DFT-PBEsol gives the band of the skeletal bend at CH bonded to two C and Ru (mixed with the antisymmetric Ru-C stretch of CH bonded to two C and Ru; one mode per cell) at the reacting site after the step O-H* + Ru(EtCp)(dmpd) → O-Ru(EtCp)* + Hdmpd (dmpd = 2,4-dimethylpentadienyl) on α-cristobalite SiO2(101) slab bearing 4.9 single silanols (≡Si-OH) per square nanometer of surface (supercell cross-section 1.6 nm²) (remark: not checked against measurements; the product may have lower forms; rough, from few k-points) an IR intensity per cell summed over both in-plane directions of 0.5 km/mol.
r2SCAN+rVV10 gives the band of the bend of GeH bonded to Ge and two Si (4 modes per cell) at the reacting site before the step H* + H* → H2(g) (at the two atoms of one dimer (Ge-H and Ge-H)) on (001)-oriented silicon (2×1 surface, bare apart from the active site) (supercell cross-section 2.4 nm²) (remark: not checked against measurements; this method's intensities are noisy on Si and Ge, and weak ones by twofold or more) an IR intensity per cell from the dynamic dipole normal to the surface of 0.0 km/mol.
DFT-PBEsol predicts that the band of the Si-N stretch of NH2 bonded to Si (mixed with the motion of the slab's own bonds; one mode per cell) at the reacting site after the step N-H* + HfCp(NMe2)3 → N-Hf(C5H5)(NMe2)2* + HNMe2 on β-Si3N4(0001) with 6.0 NH2 and 6.0 NH per nm² (1.5 nm² cell) (remark: not checked against measurements; the product may have lower forms) has an IR intensity per cell from the dynamic dipole normal to the surface of 6.7 km/mol.
r2SCAN+rVV10 predicts that the band of the O-H stretch of hydrogen-bonded OH bonded to two Hf (one mode per cell) at the reacting site after the step O-H* + SiMe3(NMe2) → O-SiMe3* + HNMe2 on hydroxylated (-111)-oriented monoclinic HfO2 surface with 2.3 × 10¹⁴ terminal and 2.3 × 10¹⁴ bridging OH per cm² (supercell cross-section 1.3 nm²) (remark: not checked against measurements; the product may have lower forms) has an IR intensity per cell from the dynamic dipole normal to the surface of 23 km/mol.
r2SCAN+rVV10 predicts that the band of the Al-O stretch of OH bonded to two Al (mixed with the motion of the slab's own bonds; 2 modes per cell) at the reacting site after the step O-H* + O-HfCl3* → (O)2HfCl2* + HCl (earlier: HfCl4 binds at O-H and loses Cl as HCl) on hydroxylated α-Al2O3(0001), with 15.3 bridging OH per nm² (1.4 nm² cell) (remark: not checked against measurements; the product may have lower forms; less sure, as it couples to atoms that were held) has an IR intensity per cell from the dynamic dipole normal to the surface of 16 km/mol.